Task: estimate the DD-r2SCANH result for MgZnSSe in Pmm2 (at p = 0.5 GPa).
Answer: calculated band gap 3.81 eV

Task: estimate the HSE06 hybrid DFT result for Ti2IrAl3 in R-3m.
Answer: calculated band gap 0.00 eV

Task: estimate the DFT (PBEsol) result for LaNi2Ga in R-3m (on the lattice of LaNi2Si).
Answer: calculated band gap 0.00 eV

Q: What does HSE06 hybrid DFT give for PbWO5 in Cm?
A: The calculated band gap is 1.80 eV.